Calculated properties

When a single Ta adatom on free-standing monolayer h-BN with an H-terminated six-atom ring vacancy (6 rim atoms, one H each) (at its deepest site) is calculated with r²SCAN+rVV10 (remark: a lower state that displaces an atom of the sheet isn't counted), the distance from the sheet's mid-plane is 0.39 Å, the Bader charge of Ta is 0.83 e, the Hirshfeld moment of Ta is 2.35 μB, the net spin moment is 3 μB, the shortest Ta-H distance is 1.85 Å and the shortest Ta-B distance is 2.26 Å.

When one Rh atom on free-standing graphene with a single C vacancy under 6% biaxial tensile strain (where it lands) is calculated with r²SCAN+rVV10 (remark: this method missed its lab check), the distance from the sheet's mid-plane is 0.86 Å.

When one Rh atom on free-standing monolayer 1H-MoS2 with a vacancy of one Mo and all its six S neighbours (at its deepest site) is calculated with r²SCAN+rVV10, the distance from the sheet's mid-plane is 0.06 Å, the Bader charge of Rh is -0.42 e, the Hirshfeld moment of Rh is 0.06 μB, the net spin moment is 1 μB, the shortest Rh-S distance is 2.23 Å and the shortest Rh-Mo distance is 2.40 Å.

We ran r²SCAN+rVV10 on a single Ta adatom on freestanding 1H-MoS2 monolayer with a vertical O_S + O_S substitutional pair (where it lands) (remark: this method missed its lab check) and found that its distance from the sheet's mid-plane is 2.22 Å.

We ran r²SCAN+rVV10 on one Li adatom on free-standing monolayer h-BN with a four-atom hole (one N and its three neighbours) whose 6 rim atoms each carry one H (where it lands) (remark: this method missed its lab check) and found that its distance from the sheet's mid-plane is 2.34 Å.

When one Pd atom on free-standing graphene with a single C vacancy under 6% biaxial tensile strain (where it lands) is calculated with r²SCAN+rVV10 (remark: this method missed its lab check), the distance from the sheet's mid-plane is 0.87 Å.

We ran r²SCAN+rVV10 on one Cu atom on free-standing monolayer 1H-MoS2 with a 21.8° tilt boundary of pentagons and heptagons, with Mo-Mo bonds (where it lands) (remark: this method missed its lab check) and found that its distance from the sheet's mid-plane is 1.41 Å.

We ran r²SCAN+rVV10 on one Cd atom on free-standing pristine monolayer 1H-MoSe2 (where it lands) (remark: this method missed its lab check) and found that its distance from the sheet's mid-plane is 4.53 Å.

When a lone Ni atom on free-standing graphene with a triangular tetravacancy (central C and its three neighbours missing) singly H-terminated at its 6 rim sites (where it lands) is calculated with r²SCAN+rVV10 (remark: this method missed its lab check), the distance from the sheet's mid-plane is 0.44 Å.

We ran r²SCAN+rVV10 on one Y atom on unsupported 1H-MoS2 monolayer with three S columns removed around a single ring (at the transition state for passing through) and found that its distance from the sheet's mid-plane is 0.15 Å, its Bader charge of Y is 1.27 e, its Hirshfeld moment of Y is 0.05 μB, its net spin moment is 1 μB, its shortest Y-Mo distance is 2.29 Å and its shortest Y-S distance is 2.98 Å.

When one gold atom on an unsupported, defect-free monolayer of 1T-PtS2 (at the transition state for passing through) is calculated with r²SCAN+rVV10, the distance from the sheet's mid-plane is 1.63 Å, the Bader charge of Au is 0.15 e, the Hirshfeld moment of Au is 0.06 μB, the net spin moment is 1 μB, the shortest Au-S distance is 2.28 Å and the shortest Au-Pt distance is 2.55 Å.

We ran r²SCAN+rVV10 on one Au atom on free-standing graphene with a single C vacancy (at the transition state for passing through) and found that its distance from the sheet's mid-plane is 0.00 Å, its Bader charge of Au is 0.47 e, its Hirshfeld moment of Au is 0.10 μB, its net spin moment is 1 μB, its shortest Au-C distance is 1.86 Å and its deformation energy of the sheet is 3.21 eV.